gaseous bis(ethylcyclopentadienyl)magnesium (Mg(EtCp)2), C atom (bonded to 3 C and Mg; one of 2 alike), isolated gas-phase molecule
functional: r²SCAN on r²SCAN+rVV10 geometries
Bader atomic charge q(C) in the electronic ground state: -0.20 e
q_Bader(C) with the core hole (hole charge included): -1.27 e

clean Mo(110) surface, C atom (bonded to 2 H and 2 C; C-C 1.52 Å) of intact adsorbed BuNH2, surface coverage 0.89 nm⁻²
functional: r²SCAN on r²SCAN+rVV10 geometries
remark: the hole is probably overscreened in this small cell
q_Bader(C) with the core hole (hole charge included): -1.07 e
increase in the adsorbate's Bader electron population with the core hole (an overestimate of the charge transfer): 0.35

clean Ru(0001) surface, C atom (in C5H4; bonded to H and 2 C, and to Ru of the surface; C-C 1.47 to 1.48 Å, C-surface Ru 2.10 Å; one of 2 alike) of the adsorbed product of the step C5H5* → C5H4* + H* (earlier: Cp is adsorbed alone), surface coverage 0.99 nm⁻²
functional: r²SCAN on r²SCAN+rVV10 geometries
remark: the product may have lower forms
Bader atomic charge q(C) in the electronic ground state: -0.16 e
q_Bader(C) with the core hole (hole charge included): -1.16 e
increase in the adsorbate's Bader electron population with the core hole (an overestimate of the charge transfer): 0.85

hydroxylated monoclinic HfO2(-111), with 2.3 terminal OH and 2.3 bridging OH per nm², C atom (bonded to 3 H and Al, and to Hf of the surface) of intact adsorbed AlMe2(OiPr), coverage 0.76 per nm²
functional: r²SCAN on r²SCAN+rVV10 geometries
Bader atomic charge q(C) in the electronic ground state: -0.69 e
q_Bader(C) with the core hole (hole charge included): -1.36 e
increase in the adsorbate's Bader electron population with the core hole (an overestimate of the charge transfer): 0.18

pristine p(2×2)-reconstructed Si(100) with buckled dimers, C atom (bonded to 3 H and Si; one of 3 alike) of intact adsorbed SiMe3Cl, surface coverage 0.85 nm⁻²
functional: r²SCAN on r²SCAN+rVV10 geometries
remark: at best metastable, as a reacted form is lower
Bader atomic charge q(C) in the electronic ground state: -0.78 e
q_Bader(C) with the core hole (hole charge included): -1.43 e
increase in the adsorbate's Bader electron population with the core hole (an overestimate of the charge transfer): 0.14
full span of initial-state C 1s XPS shifts within the set of like atoms (highest − lowest): 0.23 eV

additional C atom in a-Ta₂N, in one cell, at the most stable site, with nearby atoms Ta 2.12, Ta 2.16, Ta 2.18, Ta 2.20, Ta 2.27, Ta 2.42 Å away
functional: r2SCAN
remark: a learned potential made the glass
atoms-in-molecules (AIM) net charge on the C atom: -1.86 e
approximate partial atomic volume of carbon: 3.7 Å³
maximum host-atom displacement d_max (found for tantalum): 0.20 Å

α-cristobalite SiO2(101) with 2.4 OSiMe3 and 2.4 OH per nm², C atom (in C5H10O2; bonded to 3 H and C; one of 3 alike) of reacted tBuCOOH (turned into C6H13O2 (with CH3 from the slab, on Si)), coverage 0.61 per nm²
functional: r²SCAN on r²SCAN+rVV10 geometries
remark: one of several forms of this termination; other products may be lower
Bader atomic charge q(C) in the electronic ground state: 0.00 e
q_Bader(C) with the core hole (hole charge included): -1.12 e
increase in the adsorbate's Bader electron population with the core hole (an overestimate of the charge transfer): 0.17
full span of initial-state C 1s XPS shifts within the set of like atoms (highest − lowest): 0.07 eV

bare RuAl(110), C atom (in C2H5S; bonded to 3 H and C) of reacted EtSH (split into C2H5S (on Ru) and H (on Ru)), coverage 1.00 per nm²
functional: r²SCAN on r²SCAN+rVV10 geometries
remark: other products may be lower
Bader atomic charge q(C) in the electronic ground state: 0.04 e
q_Bader(C) with the core hole (hole charge included): -1.11 e
increase in the adsorbate's Bader electron population with the core hole (an overestimate of the charge transfer): 0.47